Crystal & Space group & System & Functional & Remark & Result \\
\hline
monoclinic Sr$_{2}$BiSbO$_{6}$ & C2/m & electron carriers & r²SCAN with spin–orbit coupling & - & thermoelectric power (TEP) at 600 K with doping of 1e+18 per cubic centimetre -564 μV/K; thermoelectric power (TEP) at 600 K with doping of 1e+19 per cubic centimetre -369 μV/K; thermoelectric power (TEP) at 600 K with doping of 1e+20 per cubic centimetre -196 μV/K; thermoelectric power (TEP) at 600 K with doping of 1e+21 per cubic centimetre -90 μV/K \\
Al4SiO8 & C2/m & electrons & HSE06 with spin–orbit coupling & - & thermoelectric power (TEP) at 600 K with doping of 1e+18 per cubic centimetre -469 μV/K; thermoelectric power (TEP) at 600 K with doping of 1e+19 per cubic centimetre -274 μV/K; thermoelectric power (TEP) at 600 K with doping of 1e+20 per cubic centimetre -107 μV/K \\
orthorhombic ScNiP & Pnma & p-type carriers & r²SCAN with spin–orbit coupling & The undoped crystal's own electrons and holes change the coefficient by 10 μV/K or more up to 10²⁰ per cm³ at 300 K, up to 10²⁰ at 600 K and up to 10²¹ at 900 K, and the second set's often at heavier doping and lower temperature too. Those values, of which some even have their sign reversed, hang on the overlap, and on giving electrons and holes the same relaxation time. r2SCAN can close a real gap. HSE06 gives these bands no gap & thermoelectric power (TEP) at 600 K with doping of 1e+18 per cubic centimetre -34 μV/K; thermoelectric power (TEP) at 600 K with doping of 1e+19 per cubic centimetre -31 μV/K; thermoelectric power (TEP) at 600 K with doping of 1e+20 per cubic centimetre -3 μV/K; thermoelectric power (TEP) at 600 K with doping of 1e+21 per cubic centimetre 54 μV/K \\
tetragonal Ba$_{3}$In$_{2}$O$_{5}$Se & P4/mmm & electron carriers & r²SCAN with spin–orbit coupling & The undoped crystal's own electrons and holes change the coefficient by 10 μV/K or more up to 10¹⁸ per cm³ at 900 K, and the second set's often at heavier doping and lower temperature too. Those values hang on the gap, and on giving electrons and holes the same relaxation time. r2SCAN usually makes a gap too narrow. HSE06 gives these bands a gap of 1.31 eV & thermoelectric power (TEP) at 600 K with doping of 1e+18 per cubic centimetre -393 μV/K; thermoelectric power (TEP) at 600 K with doping of 1e+19 per cubic centimetre -204 μV/K; thermoelectric power (TEP) at 600 K with doping of 1e+20 per cubic centimetre -68 μV/K \\
rhombohedral SrZr(BO$_{3}$)$_{2}$ & R-3 & p-type carriers & HSE06 with spin–orbit coupling & - & thermoelectric power (TEP) at 600 K with doping of 1e+18 per cubic centimetre 788 μV/K; thermoelectric power (TEP) at 600 K with doping of 1e+19 per cubic centimetre 590 μV/K; thermoelectric power (TEP) at 600 K with doping of 1e+20 per cubic centimetre 392 μV/K; thermoelectric power (TEP) at 600 K with doping of 1e+21 per cubic centimetre 199 μV/K \\
monoclinic Bi$_{5}$CuS$_{8}$ & C2 & electron carriers & HSE06 with spin–orbit coupling & - & thermoelectric power (TEP) at 600 K with doping of 1e+18 per cubic centimetre -210 μV/K; thermoelectric power (TEP) at 600 K with doping of 1e+19 per cubic centimetre -241 μV/K; thermoelectric power (TEP) at 600 K with doping of 1e+20 per cubic centimetre -85 μV/K \\
layered hexagonal MgMoN$_{2}$ & - & electron carriers & r²SCAN with spin–orbit coupling & The undoped crystal's own electrons and holes change the coefficient by 10 μV/K or more up to 10¹⁹ per cm³ at 900 K, and the second set's often at heavier doping and lower temperature too. Those values hang on the gap, and on giving electrons and holes the same relaxation time. r2SCAN usually makes a gap too narrow. HSE06 gives these bands a gap of 1.24 eV & thermoelectric power (TEP) at 600 K with doping of 1e+18 per cubic centimetre -672 μV/K; thermoelectric power (TEP) at 600 K with doping of 1e+19 per cubic centimetre -476 μV/K; thermoelectric power (TEP) at 600 K with doping of 1e+20 per cubic centimetre -278 μV/K; thermoelectric power (TEP) at 600 K with doping of 1e+21 per cubic centimetre -95 μV/K \\
tetragonal ZnGa$_{2}$Te$_{4}$ (zinc gallium telluride) & P-42m & electron carriers & r²SCAN with spin–orbit coupling & The undoped crystal's own electrons and holes change the coefficient by 10 μV/K or more up to 10¹⁸ per cm³ at 900 K, and the second set's often at heavier doping and lower temperature too. Those values hang on the gap, and on giving electrons and holes the same relaxation time. r2SCAN usually makes a gap too narrow. HSE06 gives these bands a gap of 1.08 eV & thermoelectric power (TEP) at 600 K with doping of 1e+18 per cubic centimetre -510 μV/K; thermoelectric power (TEP) at 600 K with doping of 1e+19 per cubic centimetre -316 μV/K; thermoelectric power (TEP) at 600 K with doping of 1e+20 per cubic centimetre -148 μV/K; thermoelectric power (TEP) at 600 K with doping of 1e+21 per cubic centimetre -48 μV/K \\
triclinic GaSe$_{2}$ & P1 & p-type carriers & r²SCAN with spin–orbit coupling & The undoped crystal's own electrons and holes change the coefficient by 10 μV/K or more up to 10¹⁸ per cm³ at 900 K, and the second set's often at heavier doping and lower temperature too. Those values hang on the gap, and on giving electrons and holes the same relaxation time. r2SCAN usually makes a gap too narrow. HSE06 gives these bands a gap of 1.57 eV & thermoelectric power (TEP) at 600 K with doping of 1e+18 per cubic centimetre 673 μV/K; thermoelectric power (TEP) at 600 K with doping of 1e+19 per cubic centimetre 475 μV/K; thermoelectric power (TEP) at 600 K with doping of 1e+20 per cubic centimetre 280 μV/K; thermoelectric power (TEP) at 600 K with doping of 1e+21 per cubic centimetre 109 μV/K \\
wolframite-type MgWO4 & P2/c & electrons & r²SCAN with spin–orbit coupling & - & thermoelectric power (TEP) at 600 K with doping of 1e+18 per cubic centimetre -760 μV/K; thermoelectric power (TEP) at 600 K with doping of 1e+19 per cubic centimetre -562 μV/K; thermoelectric power (TEP) at 600 K with doping of 1e+20 per cubic centimetre -366 μV/K; thermoelectric power (TEP) at 600 K with doping of 1e+21 per cubic centimetre -185 μV/K \\
tetragonal KAuSe$_{2}$ & P4/mbm & p-type carriers & r²SCAN with spin–orbit coupling & The undoped crystal's own electrons and holes change the coefficient by 10 μV/K or more up to 10¹⁹ per cm³ at 900 K, and the second set's often at heavier doping and lower temperature too. Those values, of which some even have their sign reversed, hang on the gap, and on giving electrons and holes the same relaxation time. r2SCAN usually makes a gap too narrow. HSE06 gives these bands a gap of 1.60 eV & thermoelectric power (TEP) at 600 K with doping of 1e+18 per cubic centimetre 676 μV/K; thermoelectric power (TEP) at 600 K with doping of 1e+19 per cubic centimetre 481 μV/K; thermoelectric power (TEP) at 600 K with doping of 1e+20 per cubic centimetre 287 μV/K; thermoelectric power (TEP) at 600 K with doping of 1e+21 per cubic centimetre 131 μV/K \\
orthorhombic ordered Sr$_{0.5}$Ca$_{1.5}$Sn & Pmc2$_{1}$ & electron carriers & HSE06 with spin–orbit coupling & - & thermoelectric power (TEP) at 600 K with doping of 1e+18 per cubic centimetre -527 μV/K; thermoelectric power (TEP) at 600 K with doping of 1e+19 per cubic centimetre -359 μV/K; thermoelectric power (TEP) at 600 K with doping of 1e+20 per cubic centimetre -193 μV/K; thermoelectric power (TEP) at 600 K with doping of 1e+21 per cubic centimetre -79 μV/K \\